{"formula": "Ag1 Rb1 S2 Zn1", "sg": "Cmme", "case": "point defect V_Zn^×, cell size N_atoms = 40", "xc": "r2SCAN+D4", "remark": "doubtful: the moment doesn't fit the electron count, so bands are partly filled on this k-mesh", "cell spin magnetic moment [μ_B]": 0.997, "largest local magnetic moment (spin contribution) [μ_B]": 0.072}
{"formula": "In1 La3 Ni1 S7", "sg": "P6_3", "case": "point defect Sb_S (site 1 of 3), 1/14 substitution", "xc": "DFT-LDA", "remark": "not the ground state; doubtful: it includes the strain energy of another functional's geometry", "ΔE_sub [eV]": 4.1}
{"formula": "Ca2Nb2O7", "sg": "Fd-3m", "case": "Cu substituting for Ca, 1 in 8", "xc": "r2SCAN meta-GGA", "cell spin magnetic moment [μ_B]": 1, "largest local magnetic moment (spin contribution) [μ_B]": 0.658}
{"formula": "Au4 Pt4 Ti1", "sg": "Cm", "xc": "r2SCAN meta-GGA", "formation energy [eV per atom]": -0.3}
{"formula": "Ga1 Mn1 Si1", "sg": "I4/mmm", "case": "point defect Mn_Ga^×, cell size N_atoms = 30", "xc": "r2SCAN+rVV10", "mean density of states in a window of roughly ±0.4 eV centred on E_F [states/eV per atom]": 0.509, "near-E_F spin polarization [%]": -4.42, "cell spin magnetic moment [μ_B]": 4.752, "largest local magnetic moment (spin contribution) [μ_B]": 3.906}
{"formula": "Al3 B10 Mg2", "sg": "P6/mmm", "xc": "DFT (PBEsol)", "bulk modulus [GPa]": 179}
{"formula": "Rh1 Si1 Ta1 (001) surface", "sg": "Pnma", "case": "film 10.9 angstroms in thickness", "xc": "DFT-LDA", "calculated band gap [eV]": 0.0}
{"formula": "B1 Ni6 Sc2", "sg": "Fm-3m", "xc": "DFT-LDA", "remark": "doubtful: the average over energy may be far from the value at the Fermi level itself, and can even change the other way", "mean density of states in a window of roughly ±0.4 eV centred on E_F [states/eV per atom]": 0.477}
{"formula": "Fe7 Mn1 (100) surface", "sg": "I4/mmm", "case": "film 3.9 angstroms in thickness", "xc": "HISS", "calculated band gap [eV]": 0.0}
{"formula": "Sn2 Te3", "sg": "R-3m", "case": "freestanding sheet, 1 layer thick", "xc": "r2SCAN+rVV10+SOC", "remark": "doubtful", "mean density of states in a window of roughly ±0.2 eV centred on E_F [states/eV per atom]": 0.471}
{"formula": "Ag1 P1 S4", "sg": "P-1", "case": "point defect V_S^× (site 2 of 4), cell size N_atoms = 36", "xc": "r2SCAN+D3(BJ)", "mean outward NN displacement Δr around the defect [Å]": -0.301, "max. displacement of host atoms [Å]": 2.713}
{"formula": "Ca4 In1 Sb1 (101) surface", "sg": "P4/mmm", "case": "film 4.3 angstroms in thickness", "xc": "r2SCAN meta-GGA", "mean nearest-neighbour distance [Å]": 3.191, "geometric slab thickness excluding atomic radii [Å]": 2.214, "min. internuclear distance [Å]": 3.137}
{"formula": "As2 W1 (010) surface", "sg": "Cmc2_1", "case": "film 11.7 angstroms in thickness", "xc": "rev-vdW-DF2", "remark": "doubtful: it includes the strain energy of another functional's geometry", "surface energy [J/m^2]": 1.3}
{"formula": "Hf6 N5", "sg": "C2/m", "xc": "DFT (PBEsol)", "mean density of states in a window of roughly ±0.4 eV centred on E_F [states/eV per atom]": 0.337, "Voigt–Reuss–Hill shear modulus [GPa]": 134.4, "VRH-averaged elastic modulus E [GPa]": 341.7, "Hill-averaged Poisson ratio": 0.272, "longitudinal sound speed in the polycrystalline material [km/s]": 5.556, "S-wave velocity of the polycrystalline material [km/s]": 3.112}
{"formula": "Ba2 O6 Y1 Zr1", "sg": "C2/m", "case": "point defect V_O^× (4-fold site), cell size N_atoms = 30", "xc": "HSE06 hybrid DFT", "mean density of states in a window of roughly ±0.4 eV centred on E_F [states/eV per atom]": 0.493}
{"formula": "Al4 Co5 Ti1", "sg": "P4/mmm", "xc": "DFT (PBEsol)", "single-crystal elastic constant C13 [GPa]": 136.4, "single-crystal elastic constant C33 [GPa]": 314.4, "single-crystal elastic constant C44 [GPa]": 128.8, "largest local magnetic moment (spin contribution) [μ_B]": 0.205, "Hill-averaged Poisson ratio": 0.286, "longitudinal sound speed in the polycrystalline material [km/s]": 7.037}
{"formula": "Hg1 Te1", "sg": "F-43m", "xc": "r2SCAN meta-GGA", "reflectance at 589 nm [%]": 38.76, "index of refraction n for 589 nm light": 3.189, "imaginary refractive index (589 nm)": 1.812, "index of refraction n for 193 nm light": 1.512, "imaginary refractive index (193 nm)": 2.263, "lab value": "refractive index = 3.7"}
{"formula": "Ti6CSb2", "sg": "Fm-3m", "case": "(101) surface, 4.8 Å film", "xc": "HISS", "remark": "doubtful: it includes the strain energy of another functional's geometry", "surface energy [J/m^2]": 1.5}
{"formula": "AuAg2", "sg": "Immm", "case": "(100) surface, 5.7 Å film", "xc": "r2SCAN meta-GGA", "remark": "doubtful", "mean density of states in a window of roughly ±0.2 eV centred on E_F [states/eV per atom]": 0.346}
{"formula": "Bi2 Ca1 O6 Ru1", "sg": "R3", "case": "point defect F_i^×, cell size N_atoms = 30", "xc": "r2SCAN meta-GGA", "max. displacement of host atoms [Å]": 1.029}
{"formula": "Mo2 N3 Ta1 (10-10) surface", "sg": "P-31m", "case": "film 12.9 angstroms in thickness", "xc": "r2SCAN meta-GGA", "workfunction [eV]": 3.8}
{"formula": "Cd1 Hg2 S4 Zn1 (100) surface", "sg": "I-42m", "case": "film 11.5 angstroms in thickness", "xc": "r2SCAN meta-GGA", "calculated min. direct gap [eV]": 1.174}
{"formula": "Fe6 Ni2 Pd1 Pt1", "sg": "P4mm", "xc": "MACE-MPA-0 (machine-learned potential)", "bulk modulus [GPa]": 161}
{"formula": "Ag4 Cu1 (001) surface", "sg": "Cmcm", "case": "film 6.0 angstroms in thickness", "xc": "SOGGA", "remark": "doubtful: the k-mesh, or the interpolation on it, may be too coarse", "mean density of states in a window of roughly ±0.2 eV centred on E_F [states/eV per atom]": 0.361}
{"formula": "Mg14ZnGa", "sg": "P-6m2", "case": "neutral Mg vacancy (next to 10 Mg and 2 Zn), 48-atom cell", "xc": "r2SCAN meta-GGA", "mean outward NN displacement Δr around the defect [Å]": -0.047, "max. displacement of host atoms [Å]": 0.165}
{"formula": "S1 Sc1 Se1 (100) surface", "sg": "P2_1", "case": "film 14.7 angstroms in thickness", "xc": "HSE06 hybrid DFT", "remark": "doubtful: the cells may differ in a second way, such as a distortion that only some of them made, so their differences needn't come from the stated change", "calculated min. direct gap [eV]": 1.391}
{"formula": "Ga1 In1 S3", "sg": "P6_1", "case": "substitutional vanadium on the Ga site, 1/6 substitution", "xc": "MS0", "cell spin magnetic moment [μ_B]": 2, "largest local magnetic moment (spin contribution) [μ_B]": 1.825}
{"formula": "WC-type HfS (11-20) surface", "sg": "P-6m2", "case": "film 10.1 angstroms in thickness", "xc": "r2SCAN meta-GGA", "mean density of states in a window of roughly ±0.2 eV centred on E_F [states/eV per atom]": 0.658}
{"formula": "Ag4 Al3 Co1", "sg": "R3m", "case": "point defect V_Ag^× (site 4 of 4), cell size N_atoms = 32", "xc": "DFT (PBEsol)", "mean density of states in a window of roughly ±0.4 eV centred on E_F [states/eV per atom]": 0.451, "near-E_F spin polarization [%]": -13.14, "cell spin magnetic moment [μ_B]": 2.084, "largest local magnetic moment (spin contribution) [μ_B]": 0.555}
{"formula": "hexagonal YGaO3", "sg": "P63cm", "case": "Sb substituting for Ga, 1 in 6", "xc": "DFT-LDA", "calculated maximum gap around the Fermi energy [eV]": 2.055, "calculated HOMO-LUMO gap [eV]": 2.055}
{"formula": "Pt1 Te5", "sg": "Cmmm", "xc": "DFT (PBEsol)", "mean density of states in a window of roughly ±0.2 eV centred on E_F [states/eV per atom]": 0.327}
{"formula": "Co4 Hf5 Pd1", "sg": "P4/mmm", "xc": "DFT (PBEsol)", "cell volume per atom [Å3/atom]": 16}